Simulation summary

formula  symmetry  case  theory  result
intermetallic LaPd3Ga8  #221  -  r²SCAN  formation energy from the elements -0.4 eV atom⁻¹
scandium platinum boride (Sc8Pt24B)  #186  neutral scandium vacancy (VSc)  r²SCAN  total magnetic moment change ΔM upon vacancy formation 0.00 Bohr magnetons
SrSiAs2  I-42d  (110) surface  r2SCAN+rVV10  surface energy σ 0.7 J/m2
intermetallic Hf12Os9Ag5  #65  -  r²SCAN  bulk modulus K 186 GPa
Tl8Mo3O20(SeO4)  P1  -  HSE06  computed E_gap 1.6 eV
LaLu(BO3)2  #148  -  HSE06  computed E_gap 6.8 eV
SrCaZr10Bi2N5  #44  helium interstitial (He_i)  r²SCAN  single-atom helium binding energy in the host -0.73 eV; effective volume of one added helium atom 5.8 Å^3; change in total magnetic moment of the cell on adding one He atom 0.00 Bohr magnetons
K8Sr8BiV7O32  P1  -  r²SCAN  volumetric mass density 3.94 g/cm^3; ΔE vs. competing phases 17 meV atom⁻¹; energy of cohesion 5.36 eV atom⁻¹
KMg2RhSb3O11(OH)  #2  -  r²SCAN  computed E_gap 0.8 eV
Sc3CO2  #63  -  r²SCAN  specific surface energy of the easiest face in its most favourable termination 1.43 J/m2; work function of the most stable termination of the lowest-energy surface 2.32 eV
strontium ruthenium antimonide (Sr4Ru7Sb8)  #51  (100) surface  r²SCAN  surface energy σ 0.7 J/m2
cubic perovskite BaNbO3  -  (210) surface  r2SCAN+rVV10  electron work function 2.2 eV
YZr2O5Cl  P21/c  -  PBEsol  volumetric mass density 5.33 g/cm^3; ΔE vs. competing phases 28 meV atom⁻¹
Ca2NbSbO7  #46  -  r²SCAN  computed E_gap 1.9 eV
iridium copper boride (Ir2CuB2)  #5  -  r²SCAN  formation energy from the elements -0.1 eV atom⁻¹
NaBiSn3(PO4)6  R3  -  HSE06  computed minimum direct energy gap 3.38 eV; computed energy gap including spin-orbit interaction 3.40 eV
CsBa14GdNi16O32  #6  -  r2SCAN+U  mean atomic volume 16 A^3/atom
Ba4GeTe2  I-42d  -  r2SCAN+rVV10  volumetric mass density 5.31 g/cm^3; energy of cohesion 4.05 eV atom⁻¹
Sc3O4F  #9  -  r²SCAN  formation energy from the elements -3.9 eV atom⁻¹
Ca3Ga2Ge4O14  P321  (10-11) surface  r²SCAN  surface energy σ 1.1 J/m2
La5YTi6Sb6O36  C2  -  HSE06  formation energy from the elements -2.7 eV atom⁻¹
iridium copper phosphide (IrCu17P9)  #119  -  r²SCAN  volumetric mass density 7.04 g/cm^3; ΔE vs. competing phases 66 meV atom⁻¹; energy of cohesion 3.97 eV atom⁻¹; density of states at the Fermi level 0.35 per eV per atom
titanium vanadium germanide (TiVGe)  #129  (111) surface  r²SCAN  electron work function 4.5 eV
hafnium germanide (HfGe)  #62  (110) surface  r²SCAN  electron work function 3.7 eV